First-principles data

crystal & system & method & remark & result \\
\hline
thermal atomic layer deposition of WSi2 from WCl5 followed by SiH4 on the Si-terminated (112) surface of tetragonal WSi2 & doses: 10 Pa for 2 s then 100 Pa for 10 s, with 5 s purges & a mean-field microkinetic model on RPBE//rev-vdW-DF2 (worse than guessing on published processes) & this model missed its lab check; some by-products' volatility is assumed; saturation is unsure, as dense layers rebuild the surface; no growth of WSi2; that may be false, as this functional puts deposition too far uphill & net growth per cycle of silicon at a deposition temperature of 300 °C -0.12 atoms/nm²; net growth per cycle of tungsten at a deposition temperature of 300 °C -0.057 atoms/nm² \\
two-step thermal ALD of TiSi2 (TiCl4 → SiH2Cl2) on the Si-terminated (021) face of C49-TiSi2 (axis convention a < c < b) & doses: 10 Pa for 2 s then 100 Pa for 10 s, with 5 s purges & a mean-field microkinetic model on r²SCAN+rVV10//rev-vdW-DF2 (worse than guessing on published processes) & this model missed its lab check; saturation is unsure, as dense layers rebuild the surface; no growth of TiSi2; that may be false, as this functional puts deposition too far uphill; not yet steady & net growth per cycle of silicon at a deposition temperature of 300 °C -0.0077 atoms/nm²; net growth per cycle of titanium at a deposition temperature of 300 °C 0.00 atoms/nm² \\
TaSi2 film grown by thermal ALD from sequential Ta(CH3O)5 and Si2H6 exposures, in that order, on Si-terminated TaSi2(10-12) & doses: 10 Pa for 2 s then 100 Pa for 10 s, with 5 s purges & a mean-field microkinetic model on RPBE//rev-vdW-DF2 (worse than guessing on published processes) & this model missed its lab check; growth from the precursor alone may be false; the model has no sink for the precursor's carbon, so any that stays limits growth; saturation is unsure, as dense layers rebuild the surface; no growth of TaSi2; that may be false, as this functional puts deposition too far uphill & net growth per cycle of silicon at a deposition temperature of 100 °C 0.00 atoms/nm²; net growth per cycle of tantalum at a deposition temperature of 100 °C 0.00 atoms/nm²; net growth per cycle of silicon at a deposition temperature of 200 °C 0.00 atoms/nm²; net growth per cycle of tantalum at a deposition temperature of 200 °C 0.00 atoms/nm²; net growth per cycle of silicon at a deposition temperature of 300 °C 0.00 atoms/nm²; net growth per cycle of tantalum at a deposition temperature of 300 °C 0.00 atoms/nm² \\